Calculated properties

compound	case	method	remark	result
bare TiN(100) vs. amorphous SiO2 (4.1 OH nm⁻²)	initial uptake of MoOCl4 after the inhibitor butanal (100 Pa; a layer with a one-molecule gap in each cell wherever it stays), precursor at 10 Pa	transition-state theory on rev-vdW-DF2//r²SCAN+rVV10 (no better than guessing on published processes)	this method missed its lab check on sticking probabilities; first steps on ideal surfaces, not a film's selectivity; one patch of a glass that a learned potential made; the slab has a lower form; this approach missed its lab check on selectivity; uptake on TiN(100) is rough	log10 of the uptake rate on TiN(100) over that on SiO2 at 250 °C 2.3
gas-phase dissociation PH2Ph → PH2 + Ph	-	CCSD(T)//ωB97X-D3(BJ)	not checked against measurements	energy required to break the bond at T = 0 K 3.50 eV
wurtzite Al0.83Sc0.17N with Gd on 16.7% of the cation sites	stress-free, one quasi-random Al32Sc8Gd8N48 cell	r²SCAN+rVV10	-	ECN of N 3.5; mean bond distance of N to its bonded neighbours 1.956 angstrom
one N atom replacing one O atom in amorphous In-Ga oxide (In:Ga atomic ratio 3:1)	Fermi level at the conduction band minimum, against ½N2 and ½O2	HSE	a learned potential made the glass; not checked against measurements, and a related check on crystals missed; a single hole may be bound too weakly	formation energy standard deviation among defect sites, charge 0 0.18 eV